First-principles data

[r2SCAN+rVV10] amorphous Sn–In–O (19.5 at.% Sn, 16.6 at.% In and 63.9 at.% O) (remark: a learned potential made the glass): volumetric mass density = 6.728 g/cm^3, elastic modulus = 119 GPa, average cation coordination number = 5.81, avg. bond length = 2.112 Å, E_form = -1.78 eV per atom
[r2SCAN+rVV10] amorphous Si–Zr–Al–Mg–O–N (25.2 at.% Si, 6.4 at.% Zr, 3.4 at.% Al, 2.6 at.% Mg, 44.9 at.% O and 17.4 at.% N) (remark: a learned potential made the glass): volumetric mass density = 3.231 g/cm^3, elastic modulus = 120 GPa, average cation coordination number = 4.40, avg. bond length = 1.817 Å, E_form = -2.50 eV per atom
[DFT-r2SCAN] amorphous Zr–Hf–Lu–O–N (22.5 at.% Zr, 8.9 at.% Hf, 4.3 at.% Lu, 54.7 at.% O and 9.7 at.% N) (remark: a learned potential made the glass): static dielectric constant ε_0 = 22.5
[r2SCAN with HSE06's shift] amorphous Sb23Ge10Se67 (remark: a learned potential made the glass; this method failed a lab check: Tauc gap, between like materials): calculated optical gap E_opt from Tauc extrapolation = 1.46 eV
[r2SCAN+rVV10] amorphous Hf–Y–O–N (31.7 at.% Hf, 2.8 at.% Y, 61.6 at.% O and 3.9 at.% N) (remark: a learned potential made the glass): volumetric mass density = 9.460 g/cm^3, elastic modulus = 157 GPa, average cation coordination number = 6.47, avg. bond length = 2.129 Å, E_form = -3.61 eV per atom
[r2SCAN with HSE06's shift] amorphous Zr–Sr–La–O (20 at.% Zr, 12.7 at.% Sr, 5.8 at.% La and 61.5 at.% O) (remark: a learned potential made the glass): calculated optical gap E_opt from Tauc extrapolation = 5.12 eV, index of refraction at 633 nm = 2.011
[DFT-r2SCAN] amorphous Si–B–Al–O (18.8 at.% Si, 12.7 at.% B, 4.7 at.% Al and 63.8 at.% O) (remark: a learned potential made the glass): static dielectric constant ε_0 = 3.98
[r2SCAN with HSE06's shift] amorphous Zr–Hf–Al–O (21.2 at.% Zr, 10.1 at.% Hf, 2.4 at.% Al and 66.3 at.% O) (remark: a learned potential made the glass): calculated optical gap E_opt from Tauc extrapolation = 5.13 eV, index of refraction at 633 nm = 2.120
[r2SCAN+rVV10] amorphous B–Zn–O (26.5 at.% B, 16.9 at.% Zn and 56.6 at.% O) (remark: a learned potential made the glass): volumetric mass density = 3.404 g/cm^3, elastic modulus = 58.5 GPa, average cation coordination number = 3.68, avg. bond length = 1.674 Å, E_form = -2.21 eV per atom
[r2SCAN+rVV10] amorphous Hf–La–Nb–O (19.6 at.% Hf, 8.4 at.% La, 5.7 at.% Nb and 66.2 at.% O) (remark: a learned potential made the glass): volumetric mass density = 7.690 g/cm^3, elastic modulus = 118 GPa, average cation coordination number = 6.46, avg. bond length = 2.206 Å, E_form = -3.60 eV per atom
[r2SCAN with HSE06's shift] amorphous Al–Zr–O (31.7 at.% Al, 6.9 at.% Zr and 61.4 at.% O) (remark: a learned potential made the glass): calculated optical gap E_opt from Tauc extrapolation = 5.51 eV, index of refraction at 633 nm = 1.799
[r2SCAN with HSE06's shift] amorphous Zr–La–Al–O (16.8 at.% Zr, 10.3 at.% La, 9.5 at.% Al and 63.4 at.% O) (remark: a learned potential made the glass): calculated optical gap E_opt from Tauc extrapolation = 5.33 eV, index of refraction at 633 nm = 2.023
[r2SCAN+rVV10] amorphous C:H (72 at.% C and 28 at.% H, density 2.044 g/cm³) (remark: a learned potential made the glass): elastic modulus = 188 GPa, ⟨CN⟩ = 3.21, avg. bond length = 1.444 Å, E_form = 0.288 eV per atom, hydrostatic stress (compression positive) = 5.2 GPa
[r2SCAN with HSE06's shift] amorphous SiAsSeS (atomic ratio Si:As:Se:S = 6:28:45:21) (remark: a learned potential made the glass): index of refraction at 1550 nm = 2.542
[r2SCAN+rVV10] amorphous GeSbTe (atomic ratio Ge:Sb:Te = 8:39:53) (remark: a learned potential made the glass): volumetric mass density = 5.831 g/cm^3, elastic modulus = 23.5 GPa, ⟨CN⟩ = 2.73, avg. bond length = 2.860 Å, E_form = 0.0193 eV per atom
[DFT-r2SCAN] CoWBC glass (atomic ratio Co:W:B:C = 60:6:28:6) (remark: a learned potential made the glass): volumetric mass density = 9.026 g/cm^3, avg. bond length = 2.347 Å, E_form = 0.0515 eV per atom
[r2SCAN+rVV10] amorphous Ta88Ti12 oxide (remark: a learned potential made the glass): volumetric mass density = 7.326 g/cm^3, elastic modulus = 101 GPa, average cation coordination number = 5.68, avg. bond length = 1.959 Å, E_form = -3.05 eV per atom
[DFT-r2SCAN] amorphous In–Ga–Al–O (31.6 at.% In, 5.2 at.% Ga, 3.2 at.% Al and 60 at.% O) (remark: a learned potential made the glass): static dielectric constant ε_0 = 15.7
[r2SCAN with HSE06's shift] amorphous Al–Y–O (26.4 at.% Al, 13.6 at.% Y and 60 at.% O) (remark: a learned potential made the glass): calculated optical gap E_opt from Tauc extrapolation = 5.75 eV, index of refraction at 633 nm = 1.788
[r2SCAN+rVV10] amorphous Sn–In–Zn–W–O (14.2 at.% Sn, 11.2 at.% In, 9.4 at.% Zn, 2.6 at.% W and 62.5 at.% O) (remark: a learned potential made the glass): volumetric mass density = 6.557 g/cm^3, elastic modulus = 106 GPa, average cation coordination number = 5.49, avg. bond length = 2.074 Å, E_form = -1.78 eV per atom
[r2SCAN+rVV10] amorphous Si15Se85 (remark: a learned potential made the glass): volumetric mass density = 3.789 g/cm^3, elastic modulus = 11.3 GPa, ⟨CN⟩ = 2.30, avg. bond length = 2.324 Å, E_form = -0.135 eV per atom
[r2SCAN with HSE06's shift] amorphous Zn60Sn40 oxide (remark: a learned potential made the glass): index of refraction at 633 nm = 2.099
[r2SCAN+rVV10] amorphous Hf62Si25Zr13 oxide (remark: a learned potential made the glass): volumetric mass density = 6.903 g/cm^3, elastic modulus = 120 GPa, average cation coordination number = 5.73, avg. bond length = 2.022 Å, E_form = -3.49 eV per atom
[r2SCAN with HSE06's shift] amorphous Ge38As7Se55 (remark: a learned potential made the glass): index of refraction at 1550 nm = 3.033
[DFT-r2SCAN] amorphous Zr80La20 oxide (remark: a learned potential made the glass): static dielectric constant ε_0 = 23.5
[r2SCAN+rVV10] amorphous C:H (95 at.% C and 5 at.% H, density 2.406 g/cm³) (remark: a learned potential made the glass): elastic modulus = 310 GPa, ⟨CN⟩ = 3.12, avg. bond length = 1.433 Å, E_form = 0.541 eV per atom, hydrostatic stress (compression positive) = 3.9 GPa
[r2SCAN with HSE06's shift] amorphous GeSiSbSe (atomic ratio Ge:Si:Sb:Se = 23:18:18:41) (remark: a learned potential made the glass; this method failed a lab check: Tauc gap, between like materials): calculated optical gap E_opt from Tauc extrapolation = 0.869 eV
[r2SCAN with HSE06's shift] amorphous In–Ge–Sn–O (26 at.% In, 9.8 at.% Ge, 1.9 at.% Sn and 62.3 at.% O) (remark: a learned potential made the glass): index of refraction at 633 nm = 2.020
[r2SCAN+rVV10] amorphous Sb52Se48 (remark: a learned potential made the glass): volumetric mass density = 5.467 g/cm^3, elastic modulus = 22.9 GPa, ⟨CN⟩ = 2.63, E_form = -0.114 eV per atom
[DFT-r2SCAN] amorphous Al–Zr–O (32.6 at.% Al, 6.2 at.% Zr and 61.2 at.% O) (remark: a learned potential made the glass): static dielectric constant ε_0 = 10.3
[DFT-r2SCAN] amorphous Ti–Nb–Si–O (21.7 at.% Ti, 8.3 at.% Nb, 1.9 at.% Si and 68.1 at.% O) (remark: a learned potential made the glass): static dielectric constant ε_0 = 25.4
[r2SCAN with HSE06's shift] amorphous GeSbTeSe (atomic ratio Ge:Sb:Te:Se = 17:20:6:57) (remark: a learned potential made the glass; this method failed a lab check: Tauc gap, between like materials): calculated optical gap E_opt from Tauc extrapolation = 1.43 eV